First-principles data

Crystal	System	Functional	Remark	Result
the reaction IrO(acac)* → IrO* + acac* on Ir(211)	acac: acetylacetonate	optB88-vdW//rev-vdW-DF2	the same calculation in rev-vdW-DF2 missed its lab check; the barrier may be too low, as DFT didn't follow the whole path	activation energy from the adsorbed reactant 0.51 eV
SiFI₂* → SiI₂* + F* on the Si-terminated NbSi₂(101̄2) surface	-	optB88-vdW//rev-vdW-DF2	the same calculation in rev-vdW-DF2 missed its lab check	activation energy from the adsorbed reactant 0.60 eV
reaction cyclo[C(CH2CH3)(O)CHCHCHCHCH]* → PhEt* + O* on Mo(321)	PhEt: ethylbenzene	rev-vdW-DF2	this method missed its lab check	activation energy from the adsorbed reactant 0.25 eV
dissociation step COOH(a) → CO(a) + OH(a) on the Si-terminated (101̄1) slab of hexagonal MoSi₂	-	RPBE//rev-vdW-DF2	the surface itself rearranges	activation energy from the adsorbed reactant 0.98 eV
dissociation step *CH₂C → *CH₂ + *C on the (110) facet of W	-	optB88-vdW//rev-vdW-DF2	the same calculation in rev-vdW-DF2 missed its lab check	activation energy from the adsorbed reactant 1.25 eV
decomposition step of surface-bound cyclic CH(SiI₃)CHCHCHCH to cyclic CH(SiI₂)CHCHCHCH plus adsorbed I on Ni/Si-terminated NiSi(111)	-	optB88-vdW//rev-vdW-DF2	the same calculation in rev-vdW-DF2 missed its lab check	activation energy from the adsorbed reactant 0.38 eV; E_TS − E(gas-phase reactant) -1.76 eV
reaction cyclo[CH2CHCHCHCHCH]* → C6H6* + H* on Si-terminated C49-TiSi2(021) (axes a < c < b)	-	r2SCAN+rVV10//rev-vdW-DF2	the same calculation in rev-vdW-DF2 missed its lab check; the surface itself rearranges	activation energy from the adsorbed reactant 1.17 eV
CH₃CH(CH₃)NC(CH₃)(O)NC(CH₃)CH₃* dissociation into CH₃CH(CH₃)NC(CH₃)O* and CH₃C(CH₃)N* on Co(0001)	-	RPBE//rev-vdW-DF2	-	activation energy from the adsorbed reactant 0.71 eV
Ta(NH₂)I₂(ads) → Ta(NH)I₂(ads) + H(ads) on ε-TaN(101̄1) (N termination)	-	r2SCAN+rVV10//rev-vdW-DF2	the same calculation in rev-vdW-DF2 missed its lab check	activation energy from the adsorbed reactant 0.65 eV
CHOH* dissociation into CH* and OH* on Ru(101̄1)	-	rev-vdW-DF2	this method missed its lab check	activation energy from the adsorbed reactant 0.27 eV
the reaction Ru(tmm)(CO)3* → Ru(tmm)(CO)2* + CO* on Al-terminated RuAl(100)	tmm: trimethylenemethane	RPBE//rev-vdW-DF2	DFT didn't follow the whole path	activation energy from the adsorbed reactant 0.76 eV; E_TS − E(gas-phase reactant) 0.50 eV
SiH₃F* → SiH₃* + F* on the Si-terminated Mo₅Si₃(110) surface	-	RPBE//rev-vdW-DF2	it probably has a faster way to split	activation energy from the adsorbed reactant 1.37 eV; E_TS − E(gas-phase reactant) 0.74 eV